Q: What does DFT-PBEsol give for LuAlF6 (Fm-3m)?
A: The shear modulus (Hill average) is 44.81 GPa, the Young's modulus (Hill average) is 117.6 GPa, the elastic constant C11 is 267.0 GPa, the elastic constant C12 is 22.60 GPa, the elastic constant C44 is 19.33 GPa and the Poisson's ratio (Hill average) is 0.312.

Task: estimate the r2SCAN+D3(BJ)-ATM result for Cl at the Te position (Cl_Te) (7-fold site) in KNaPtTe2 (Cmc2_1) (site fraction 1/12).
Answer: calculated widest gap near the Fermi level 0.471 eV and calculated gap between filled and empty levels 0.063 eV